DFT results

reaction Ru(acac)2(CO)$_2$* → Ru(CH$_3$C(O)CHC(CH$_2$)O)(acac)(CO)$_2$* + H* on Ru(0001) precovered with 12.6 Si per nm², 1.59 nm² cell, acac: acetylacetonate | rev-vdW-DF2 (remark: this method missed its lab check on clean surfaces' barriers; the layer has a lower arrangement that the search missed; the search may have missed a lower arrangement of the layer; DFT didn't follow the whole path) | energy of the transition state relative to the gas-phase reactant: -0.28 eV